DFT results

According to one-shot HSE06 on r2SCAN+rVV10 orbitals and geometries, a free-standing (001) slab of antipolar orthorhombic (Pbca) Hf0.5Zr0.5O2 with 6 cation layers (indices based on a 10.0 × 5.2 × 5.1 Å unit cell, layered Hf/Zr ordering, bare surfaces) (remark: this method missed its lab check; the k-mesh can miss a band edge) has an IE from the bulk valence band edge (two-face mean) of 8.09 eV. According to HSE06 ΔSCF on r2SCAN geometries, a metal with a share of the trapped electrons at an O vacancy (charge 0) in a-InGaO (In:Ga = 3:1) (remark: not checked against measurements; a learned potential made the glass; some sites may ionize in a larger cell; some sites aren't minima in HSE06; some sites include a lasting rearrangement of the glass) has a mean shift in In 3d core-electron binding energy (ΔCEBE) across the 5 sites whose first coordination shell is 5 O, measured from the In average in the defect-free film of -0.35 eV. According to r2SCAN+rVV10 on rev-vdW-DF2 geometries, an ordered monolayer of the thiol C4H10S (R-SH → RS* + ½ H2, R = butyl) on bare Ir(111) substrate (surface density 4.49 molecules per nm², 2 in each cell) (remark: this kind of calculation missed its lab check; such changes were mostly too negative) has a Φ_coated − Φ_uncoated of -2.09 eV. At the rev-vdW-DF2//r2SCAN+rVV10 level, the removal of one surface atom as AgCl(g) on Cl-adsorbed Ag(111) (θ = 13.9 Cl/nm², initially adsorbate-free surface) (0.86 nm² slab cell) (remark: not checked against measurements; a rebuilt layer, which a real surface needn't reach; an upper bound) shows a removal energy of the most easily removed site found, with surface species providing any ligands of 2.40 eV. At the r2SCAN + T-matrix and Boltzmann transport level, a substitutional arsenic impurity (As_C) in carbon (C) [Fd-3m, No. 227] (defect charge +1, concentration 1e20 cm⁻³, carrier-phonon scattering not included) (remark: this method missed its lab check on dopants that give free carriers) shows a thermal conductivity (lattice part, 200 K) of 932 W m-1 K-1, a thermal conductivity (lattice part, 400 K) of 518 W m-1 K-1 and a thermal conductivity (lattice part, 600 K) of 447 W m-1 K-1. According to HSE06+D3(BJ)//r2SCAN+rVV10, Cu2 cluster adsorbed on clean MgO(100) (lowest-energy structure found, unreacted with the surface) (remark: the same calculation in r2SCAN+rVV10 missed its lab check) has a −E_form per atom of the adsorbed cluster, relative to isolated adatoms (positive = stable) of 0.69 eV, an E_detach (one atom to an isolated adatom) of 1.39 eV and an average binding energy per atom of the supported cluster, free-atom reference (positive = bound) of 1.80 eV. According to r2SCAN, a gold-on-nickel substitution (Au_Ni) in fluorite-type nickel disilicide (remark: not checked against measurements) has a one third of the trace of the isotropic elastic dipole tensor, Tr(P)/3 (positive if the defect expands the lattice) of 15.6 eV. At the r2SCAN-D4//ωB97X-D3(BJ) level, the reactant-side complex (gas-phase silylation, CuCl + Si2Cl6 → Cu(SiCl3) + SiCl4) (singlet state) (remark: not checked against measurements) shows a relative enthalpy ΔH at 298 K (isolated reactants taken as zero) of -102.8 kJ/mol. At the DLPNO-CCSD(T)/CBS//B3LYP-D4 plus ωB97M-V/SMD solvation level, the aqueous oxidation of the Si-H bond of Si(OSiH3)(SiH3)(OH)-H (a cluster model of silicon with oxygen) by HO2⁻ (microsolvated by 3 additional H2O, c(etchant) = 1 mol/L, oxidation in multiple steps) (remark: this method missed its lab check; the change with temperature is unreliable) shows a base-10 logarithm of the per-bond Eyring rate in s⁻¹ at 80 °C and an etchant concentration of 1 mol L⁻¹ of 6.3. According to PBE0-D3(BJ)//ωB97X-D3(BJ), the gas-phase dissociative ionization e⁻ + NbFCl → NbCl⁺ + F + 2 e⁻ (remark: not checked against measurements) has a 0 K thermochemical threshold energy of 13.54 eV. At the r2SCAN+rVV10 level, perovskite BaTiO3 ((001) film clamped to the lattice of SrMoO3, space group Cm) (remark: not checked against measurements) shows a mean barium–ligand distance of 2.824 angstrom, a shortest Ba bond length of 2.771 angstrom, a Ba effective coordination number of 11.9, a maximum displacement d_max of Ba from its ideal site of 0.10 angstrom, a mean titanium–ligand distance of 1.952 angstrom and a shortest Ti bond length of 1.841 angstrom. At the ωB97M-V/C-PCM//B3LYP-D4 level, HF-mediated Ge–O bond scission in the GeO2 model cluster GeF3-OGe(OH)3 in water (extra explicit waters: 3, etchant: 1 M, mechanism: associative) (remark: this method missed its lab check; in ωB97M-V/SMD it lies below a neighboring minimum, so is no barrier from that side) shows a Gibbs free energy change at 25 °C from the isolated reactants to the third transition state (transfer of hydrogen) of -48.2 kJ/mol and a ΔG(TS4) vs. separated reactants (H transfer, 25 °C) of -37.3 kJ/mol. At the r2SCAN level, an O atom (bonded to 2 Ga and 1 Zn; 3.15 Å from the defect) at interstitial H (charge -1; as a hydroxyl; nearest metals Zn at 2.4 Å, Zn at 2.4 Å, Ga at 2.6 Å, In at 2.9 Å and In at 3.5 Å) in a-InGaZnO4 at a low density of 5.24 g/cm³ (remark: such values missed their lab check; a learned potential made the glass; it may ionize in a larger cell; metals trap two of the electrons, and in HSE06 such forms are almost never as stable as charge +1) shows an oxygen-17 quadrupolar coupling C_Q of 5.40 MHz and a quadrupole asymmetry parameter η of 0.16. According to transition-state theory on optB88-vdW//r2SCAN+rVV10, the reaction RuCp2 → Ru(C5H5)* + C5H5* (RuCp2 = bis(cyclopentadienyl)ruthenium) on bare Mo(110) (1.12 nm² cell, gas at 10 Pa) (remark: r2SCAN+rVV10 missed its lab check on sticking probabilities; a higher saddle may lie on the way; crowded by its periodic images; the adsorbed molecule has a nearly broken bond; with estimated vibrations) has a log10 k_fwd (k_fwd in s⁻¹, adsorbed reactant) at 250 °C of 2.9. At the DD-PBE0 level, the F dopant at the O site of amorphous In-Ga-O with cation ratio In:Ga = 1:1 (EF at CBM, vs. ½F2 and ½O2, original O-site coordination: 1 Ga (1.83 Å) + 2 In (2.09, 2.10 Å)) (remark: a learned potential made the glass; not checked against measurements; one site in one model) shows an energy of formation for charge state +1 of -0.15 eV. At the PBEsol level, anti-site disordering in titanium disilicide (TiSi2) [Fddd, No. 70] (chemical long-range order 0.51 on a scale from 0 for random to 1 for ordered) (remark: the lattice partly rebuilt itself on relaxing; a cell changed shape, which a film might not allow; not fully relaxed) shows a typical spacing from one titanium atom to the closest other titanium atom of 2.83 angstrom, a typical separation of Ti from its nearest Si neighbour of 2.53 angstrom and a typical spacing from one silicon atom to the closest other silicon atom of 2.45 angstrom. At the r2SCAN+rVV10 level, one Ru adatom on Ru(0001) with substitutional Cu at x = 0.25 in the first atomic layer (remark: the slab's magnetism may be an artefact; the added element's arrangement is assumed) shows a closest Ru separation at the diffusion saddle point (lowest-barrier hop) of 2.31 angstrom, a hTS of the easiest hop (zero at the clean surface's outermost atom) of 1.70 angstrom, a Bader charge at the transition state for the most favourable hop of 0.03 e and an unsigned Hirshfeld spin moment of the adatom in the transition state for the easiest hop of 2.17 Bohr magnetons. At the r2SCAN+rVV10 level, the reaction HfBr4* → Hf vacancy + HfBr4(g) at a top Hf atom (originally bonded to 4 O and 3 Cl) on chlorinated monoclinic HfO2(-111), with 9.2 Cl per nm² (1.31 nm² cell) (remark: not checked against measurements; includes the strain of a crowded layer; may include a rearrangement of the surface) shows an etch product desorption energy of 1.54 eV. At the ωB97M-V//PBE0-D3(BJ) level, gaseous InH2 shows a ground-state multiplicity of 2. At the HSE06 level, interstitial sulfur (S_i) in low quartz (silicon(IV) oxide) (ground-state configuration along the migration path) (remark: a rival form or path lies close; not checked against measurements) shows a lowest eigenvalue of the elastic dipole tensor in charge state 0 (positive for lattice expansion) of 1.7 eV, a P2 (q = 0), elastic dipole tensor eigenvalue with P1 ≤ P2 ≤ P3 (positive for expansion) of 4.1 eV and a P1 in the 0 charge state (elastic dipole principal values ordered P1 ≥ P2 ≥ P3, positive for dilatation of the crystal) of 19.2 eV. According to scalar-relativistic ωB97M-V, the Sr–W pair (neutral atoms, isolated) (lowest-energy spin-unrestricted solution found) (remark: unlike r2SCAN's) has a difference between the numbers of majority- and minority-spin electrons at 1.5 Å of 2, a difference between the numbers of majority- and minority-spin electrons at 1.6 Å of 2, a difference between the numbers of majority- and minority-spin electrons at 1.8 Å of 2, a difference between the numbers of majority- and minority-spin electrons at 2 Å of 2 and a difference between the numbers of majority- and minority-spin electrons at 2.4 Å of 6. At the harmonic transition-state theory on r2SCAN+rVV10//rev-vdW-DF2 level, SiHI2(ads) → SiHI(ads) + I(ads) on CoSi(100) with mixed Co/Si termination (remark: the same calculation in rev-vdW-DF2 missed its lab check on barriers; a bond is so stretched that an adsorbate may be little more than its pieces; the slab's lower magnetic state isn't used) shows a log10 of the reverse reaction rate per site in s⁻¹ at unit coverages and 300 °C of 10.5. At the r2SCAN level, an In atom (bonded to 5 O; 3.10 Å from the defect) at interstitial H (charge +1; as a hydroxyl; nearest metals In at 2.6 Å, In at 2.6 Å, In at 2.6 Å, In at 3.1 Å and In at 3.5 Å) in amorphous In2O3 (a-In2O3) (remark: not checked against measurements; a learned potential made the glass; without the cell's charged background, about 0.2 eV higher per unit of positive charge; with the core hole its sign may differ) shows a ΔEB(In 1s, initial state) with respect to the pristine-film In average of 0.16 eV and an initial-state indium 1s core-electron binding energy minus that of the same atom without the defect of 0.01 eV. At the r2SCAN+rVV10 level, the reaction PH3(g) → PH2* + H* (dissociative adsorption) at the two atoms of one dimer (bare As and bare As) on clean GaAs(001)(2×4)-β2 (one of the top dimers, in-plane cell area 2.55 nm²) (remark: this method missed its lab check on barriers) shows an activation energy from the adsorbed state of 1.60 eV, an ETS relative to separated reactants of 0.80 eV and a reverse reaction barrier measured from an intermediate of 1.09 eV. According to CCSD(T)//ωB97X-D3(BJ), OH⁻ formation via the gas-phase ion-pair process Fe(OH) + e → OH⁻ + Fe⁺ + e (remark: not checked against measurements; a ground state's spin is unsure) has a 0 K thermochemical threshold energy of 9.56 eV. At the HSE06 on r2SCAN geometries level, an O atom (bonded to 3 In and 1 Zn at 2.03 to 2.23 Å) in a-InZnO (In:Zn = 5:1) (non-defective cell, melt-quench realization 2) (remark: such values missed their lab check; a learned potential made the glass) shows an oxygen-17 quadrupolar coupling C_Q of -1.29 MHz. At the CCSD(T)//ωB97X-D3(BJ) level, the O-atom transfer RhCl(PF3)(g) + N2O(g) → RhOCl(PF3)(g) + N2(g) (remark: the same calculation in ωB97M-V missed its lab check on activation energies; its basis overbinds saddles with such heavy atoms, so the barrier is probably too low) shows a ΔH‡(298 K) relative to separated reactants on the triplet surface of 89.4 kJ/mol. According to PBEsol, a single Pd adatom at a close-packed step of W(110) has a step attachment energy at the ascending step edge, relative to the terrace (negative if bound to the step) of -0.297 eV. At the HSE06 on r2SCAN geometries level, an O atom (neighbours Ga at 1.90 Å (which has 4 O), Ga at 1.91 Å (5 O), Ga at 1.95 Å (4 O); 2.4 Å from the defect) at interstitial H (charge 0; as H on metal; nearest metals Ga at 1.8 Å, Ga at 1.9 Å, Ga at 2.4 Å, Ga at 2.9 Å and Ga at 3.0 Å) in amorphous Ga2O3 (a-Ga2O3) (remark: a learned potential made the glass; the structure isn't a minimum in HSE06; this form is never the stable one in HSE06) shows a s-like net spin within the atom's PAW radius of 0.007 electrons and a p-electron spin moment of the atom within its PAW sphere of 0.060 electrons. According to B2GP-PLYP-D3(BJ)//ωB97X-D3(BJ), the gas-phase dissociative electron attachment e⁻ + ReOF2 → ReOF⁻ + F (remark: not checked against measurements) has a 0 K thermochemical threshold energy of 3.21 eV. According to ωB97M(2) with measured sublimation enthalpies and rev-vdW-DF2's formation energy of the solid, the reaction RuCp2(g) + Al(C2H5)3(g) → RuAl(s) + 2 CpH(g) + 3 C2H4(g) + 1/2 H2(g) (remark: the same calculation in ωB97M-V missed its lab check) has a heat of reaction at 298 K (ΔH) of 2.13 eV. At the HSE06-D3(BJ)//r2SCAN+rVV10 with a ωB97M-V cluster correction level, the etch step (*Si)(*SiH)2SiH + HF(g) + H2O(g) → (*Si)(*SiH)SiHF + *SiH2 + H2O(g) (HF breaking the Si-Si chain bond, with H2O as the proton's relay) on H-terminated Si(110) (one H per surface Si atom) (A_cell = 1.25 nm²) (remark: not checked against measurements) shows a total binding energy of the two coadsorbed reactants relative to the free molecules and surface (negative if bound) of -0.64 eV, a net energy change from isolated reactants to isolated products of -0.31 eV, a ΔE (separated reactants → adsorbed products) of -0.48 eV and an E_des of the gaseous product of 0.17 eV.